According to Boltzmann equation in PET-OMat, on a structure that the potential relaxed and DFT didn't, CaFeN in P42/mmc (temperature: 300) has a mean width of the phonons, as a share of their frequency, at 300 K by the Boltzmann equation in a learned potential of 1.71 %, a share of the lattice thermal conductivity that is tunnelling between modes at 300 K by the Boltzmann equation in a learned potential of 3.68 %, a share of the heat-carrying phonons' scattering that is by four-phonon collisions at 300 K by the Boltzmann equation in a learned potential of 8.5 % and a free path beyond which half of the heat is carried at 300 K by the Boltzmann equation in a learned potential of 12.1 nm.

At the r2SCAN+rVV10 level, rhombohedral perovskite CsGeI₃ shows a formation energy of -0.93 eV/atom.